DFT results

splitting of a free [LiF]2 molecule into two separate LiF monomers | B2GP-PLYP-D3(BJ)//ωB97X-D3(BJ) (remark: not checked against measurements) | bond strength (BDE, 0 K) 2.62 eV
the gas-phase dissociation Ir(CO)(N2) → Ir(N2) + CO | r2SCAN-D4//ωB97X-D3(BJ) (remark: not checked against measurements) | bond strength (BDE, 0 K) 3.12 eV
the gas-phase dissociation C2F3Br → CFBr + CF2, parent molecule: bromotrifluoroethylene | r2SCAN-D4//ωB97X-D3(BJ) (remark: not checked against measurements) | bond strength (BDE, 0 K) 3.74 eV
the gas-phase dissociation Ge(OEt)4 → Ge(OEt)3 + OEt | PBE0-D3(BJ)//ωB97X-D3(BJ) (remark: not checked against measurements; a structure keeps a stray imaginary mode) | bond strength (BDE, 0 K) 3.65 eV
the gas-phase dissociation Zr(SiH3)4 → Zr(SiH3)3 + SiH3 | CCSD(T)//ωB97X-D3(BJ) (remark: not checked against measurements) | bond strength (BDE, 0 K) 2.37 eV
the gas-phase dissociation MoOF2 → MoF2 + O | r2SCAN-D4//ωB97X-D3(BJ) (remark: not checked against measurements) | bond strength (BDE, 0 K) 6.88 eV
gas-phase dissociation Rh(hfac)(cod) → Rh(cod) + hfac, cod: 1,5-cyclooctadiene, hfac: hexafluoroacetylacetonato | B2GP-PLYP-D3(BJ)//ωB97X-D3(BJ) (remark: not checked against measurements) | bond strength (BDE, 0 K) 4.98 eV
the gas-phase dissociation HfCp(NH2) → HfCp + NH2 | r2SCAN-D4//ωB97X-D3(BJ) (remark: not checked against measurements) | bond strength (BDE, 0 K) 4.42 eV
the gas-phase dissociation V(OMe)2 → V(OMe) + OCH3 | PBE0-D3(BJ)//ωB97X-D3(BJ) (remark: not checked against measurements) | bond strength (BDE, 0 K) 4.61 eV
gas-phase dissociation MoCl2(PMe3)2 → MoCl2(PMe3) + PMe3 | PBE0-D3(BJ)//ωB97X-D3(BJ) (remark: not checked against measurements; a ground state's spin is unsure) | bond strength (BDE, 0 K) 1.57 eV
gas-phase dissociation GaCl2(NMe3) → GaCl(NMe3) + Cl | r2SCAN-D4//ωB97X-D3(BJ) (remark: not checked against measurements) | bond strength (BDE, 0 K) 2.87 eV
gas-phase dissociation RhCp(CO)(N2) → Rh(CO)(N2) + Cp | ωB97M-V//ωB97X-D3(BJ) (remark: not checked against measurements) | bond strength (BDE, 0 K) 3.07 eV